Calculated properties

Crystal  Space group  experiment  Functional  ΔH_f [eV atom⁻¹]
hexagonal BaMgZn4  #191  -  DFT-r2SCAN  -0.25
Cu2V2O7  Fdd2  -  r2SCAN+U  -1.78
rhombohedral AlGeSe  #166  -  r2SCAN+rVV10  -0.58
triclinic BaLa2Th(BO3)4  #2  -  DFT-r2SCAN  -3.28
hexagonal TiMo2C3  #187  -  DFT-r2SCAN  -0.48
rhombohedral PtSe2 (platinum(IV) selenide)  #166  -  HSE06+D3  -0.42
monoclinic Cs5ScWO4(BO3)2  #4  -  DFT-r2SCAN  -2.53
cubic MgTe (magnesium telluride)  #216  MgTe (wurtzite (B4), P63mc): formation enthalpy = -208 kJ/mol (298 K)  r2SCAN+rVV10  -1.03